At the r2SCAN with spin–orbit coupling level, holes in the valence band of La₂OSeF₂ (R3̄m, rhombohedral) shows a S at carrier concentration 1e+18 cm⁻³ and T = 300 K of 536 μV K⁻¹, a S at carrier concentration 1e+19 cm⁻³ and T = 300 K of 339 μV K⁻¹, a S at carrier concentration 1e+20 cm⁻³ and T = 300 K of 155 μV K⁻¹ and a S at carrier concentration 1e+21 cm⁻³ and T = 300 K of 46 μV K⁻¹. At the HSE06 with spin–orbit coupling level, conduction-band electrons in Ba₃Lu₂O₆ (I4/mmm, tetragonal) shows a S at carrier concentration 1e+18 cm⁻³ and T = 300 K of -544 μV K⁻¹, a S at carrier concentration 1e+19 cm⁻³ and T = 300 K of -346 μV K⁻¹, a S at carrier concentration 1e+20 cm⁻³ and T = 300 K of -149 μV K⁻¹ and a S at carrier concentration 1e+21 cm⁻³ and T = 300 K of -21 μV K⁻¹. According to r2SCAN with spin–orbit coupling, conduction-band electrons in InSn₂Br₅ (I4/mcm, tetragonal) has a S at carrier concentration 1e+18 cm⁻³ and T = 300 K of -493 μV K⁻¹, a S at carrier concentration 1e+19 cm⁻³ and T = 300 K of -296 μV K⁻¹, a S at carrier concentration 1e+20 cm⁻³ and T = 300 K of -107 μV K⁻¹ and a S at carrier concentration 1e+21 cm⁻³ and T = 300 K of -42 μV K⁻¹. At the HSE06 with spin–orbit coupling level, holes in the valence band of Sr₂Sc₂O₅ (P4/mmm, tetragonal) shows a S at carrier concentration 1e+18 cm⁻³ and T = 300 K of 577 μV K⁻¹, a S at carrier concentration 1e+19 cm⁻³ and T = 300 K of 379 μV K⁻¹, a S at carrier concentration 1e+20 cm⁻³ and T = 300 K of 183 μV K⁻¹ and a S at carrier concentration 1e+21 cm⁻³ and T = 300 K of 51 μV K⁻¹. According to HSE06 with spin–orbit coupling, holes in ScInO3 (Pnma) has a S at carrier concentration 1e+18 cm⁻³ and T = 300 K of 578 μV K⁻¹, a S at carrier concentration 1e+19 cm⁻³ and T = 300 K of 380 μV K⁻¹, a S at carrier concentration 1e+20 cm⁻³ and T = 300 K of 194 μV K⁻¹ and a S at carrier concentration 1e+21 cm⁻³ and T = 300 K of 63 μV K⁻¹. At the HSE06 with spin–orbit coupling level, holes in the valence band of ZnScGaO₄ (R3m, rhombohedral) shows a S at carrier concentration 1e+18 cm⁻³ and T = 300 K of 690 μV K⁻¹, a S at carrier concentration 1e+19 cm⁻³ and T = 300 K of 492 μV K⁻¹, a S at carrier concentration 1e+20 cm⁻³ and T = 300 K of 295 μV K⁻¹ and a S at carrier concentration 1e+21 cm⁻³ and T = 300 K of 109 μV K⁻¹. According to HSE06 with spin–orbit coupling, conduction-band electrons in strontium fluorapatite (Sr₅(PO₄)₃F) has a S at carrier concentration 1e+18 cm⁻³ and T = 300 K of -399 μV K⁻¹, a S at carrier concentration 1e+19 cm⁻³ and T = 300 K of -208 μV K⁻¹ and a S at carrier concentration 1e+20 cm⁻³ and T = 300 K of -64 μV K⁻¹. According to HSE06 with spin–orbit coupling, conduction-band electrons in MgC₂S₂O₆F₆ (R3̄, rhombohedral) has a S at carrier concentration 1e+18 cm⁻³ and T = 300 K of -506 μV K⁻¹, a S at carrier concentration 1e+19 cm⁻³ and T = 300 K of -310 μV K⁻¹, a S at carrier concentration 1e+20 cm⁻³ and T = 300 K of -131 μV K⁻¹ and a S at carrier concentration 1e+21 cm⁻³ and T = 300 K of -31 μV K⁻¹. According to r2SCAN with spin–orbit coupling, conduction-band electrons in SmTiO₃Cl (C2/m, monoclinic) (remark: The electrons are so heavy that they may hop rather than move in bands, which the calculation assumes) has a S at carrier concentration 1e+18 cm⁻³ and T = 300 K of -734 μV K⁻¹, a S at carrier concentration 1e+19 cm⁻³ and T = 300 K of -536 μV K⁻¹, a S at carrier concentration 1e+20 cm⁻³ and T = 300 K of -338 μV K⁻¹ and a S at carrier concentration 1e+21 cm⁻³ and T = 300 K of -141 μV K⁻¹. At the r2SCAN with spin–orbit coupling level, holes in the valence band of GaNbF₆ (R3̄, rhombohedral) shows a S at carrier concentration 1e+18 cm⁻³ and T = 300 K of 665 μV K⁻¹, a S at carrier concentration 1e+19 cm⁻³ and T = 300 K of 467 μV K⁻¹, a S at carrier concentration 1e+20 cm⁻³ and T = 300 K of 274 μV K⁻¹ and a S at carrier concentration 1e+21 cm⁻³ and T = 300 K of 112 μV K⁻¹. At the r2SCAN with spin–orbit coupling level, holes in the valence band of Cu₃AsSe₂S₂ (C2, monoclinic) (remark: The undoped crystal's own electrons and holes change the coefficient by 10 μV/K or more up to 10²¹ per cm³ at 300 K, up to 10²¹ at 600 K and up to 10²¹ at 900 K, and the second set's often at heavier doping and lower temperature too. Those values hang on the overlap, and on giving electrons and holes the same relaxation time. r2SCAN can close a real gap. HSE06 gives these bands a gap of 0.21 eV) shows a S at carrier concentration 1e+18 cm⁻³ and T = 300 K of 29 μV K⁻¹, a S at carrier concentration 1e+19 cm⁻³ and T = 300 K of 29 μV K⁻¹, a S at carrier concentration 1e+20 cm⁻³ and T = 300 K of 33 μV K⁻¹ and a S at carrier concentration 1e+21 cm⁻³ and T = 300 K of 39 μV K⁻¹. At the HSE06 with spin–orbit coupling level, holes in the valence band of double perovskite NaBa₂ReO₆ shows a S at carrier concentration 1e+18 cm⁻³ and T = 300 K of 774 μV K⁻¹, a S at carrier concentration 1e+19 cm⁻³ and T = 300 K of 576 μV K⁻¹, a S at carrier concentration 1e+20 cm⁻³ and T = 300 K of 379 μV K⁻¹ and a S at carrier concentration 1e+21 cm⁻³ and T = 300 K of 187 μV K⁻¹. According to r2SCAN with spin–orbit coupling, holes in CuPt-ordered In2AsP (R3m) (remark: The undoped crystal's own electrons and holes change the coefficient by 10 μV/K or more up to 10¹⁸ per cm³ at 600 K and up to 10¹⁹ at 900 K, and the second set's often at heavier doping and lower temperature too. Those values, of which some even have their sign reversed, hang on the gap, and on giving electrons and holes the same relaxation time. r2SCAN usually makes a gap too narrow. HSE06 gives these bands a gap of 0.74 eV) has a S at carrier concentration 1e+18 cm⁻³ and T = 300 K of 405 μV K⁻¹, a S at carrier concentration 1e+19 cm⁻³ and T = 300 K of 231 μV K⁻¹, a S at carrier concentration 1e+20 cm⁻³ and T = 300 K of 109 μV K⁻¹ and a S at carrier concentration 1e+21 cm⁻³ and T = 300 K of 43 μV K⁻¹. At the r2SCAN with spin–orbit coupling level, electrons in Cu2CdSnTeSe3 (Cm) (remark: The undoped crystal's own electrons and holes change the coefficient by 10 μV/K or more up to 10¹⁸ per cm³ at 300 K, up to 10¹⁹ at 600 K and up to 10¹⁹ at 900 K, and the second set's often at heavier doping and lower temperature too. Those values hang on the gap, and on giving electrons and holes the same relaxation time. r2SCAN usually makes a gap too narrow. HSE06 gives these bands a gap of 0.53 eV) shows a S at carrier concentration 1e+18 cm⁻³ and T = 300 K of -90 μV K⁻¹, a S at carrier concentration 1e+19 cm⁻³ and T = 300 K of -75 μV K⁻¹ and a S at carrier concentration 1e+20 cm⁻³ and T = 300 K of -44 μV K⁻¹. According to r2SCAN with spin–orbit coupling, conduction-band electrons in MgB₂C₂ (Cmce, orthorhombic) (remark: The undoped crystal's own electrons and holes change the coefficient by 10 μV/K or more up to 10¹⁸ per cm³ at 900 K, and the second set's often at heavier doping and lower temperature too. Those values hang on the gap, and on giving electrons and holes the same relaxation time. r2SCAN usually makes a gap too narrow. HSE06 gives these bands a gap of 1.85 eV) has a S at carrier concentration 1e+18 cm⁻³ and T = 300 K of -542 μV K⁻¹, a S at carrier concentration 1e+19 cm⁻³ and T = 300 K of -345 μV K⁻¹, a S at carrier concentration 1e+20 cm⁻³ and T = 300 K of -165 μV K⁻¹ and a S at carrier concentration 1e+21 cm⁻³ and T = 300 K of -77 μV K⁻¹. At the r2SCAN with spin–orbit coupling level, holes in the valence band of Li₂ZnGeO₄ (Pmn2₁, orthorhombic) shows a S at carrier concentration 1e+18 cm⁻³ and T = 300 K of 760 μV K⁻¹, a S at carrier concentration 1e+19 cm⁻³ and T = 300 K of 562 μV K⁻¹, a S at carrier concentration 1e+20 cm⁻³ and T = 300 K of 366 μV K⁻¹ and a S at carrier concentration 1e+21 cm⁻³ and T = 300 K of 184 μV K⁻¹.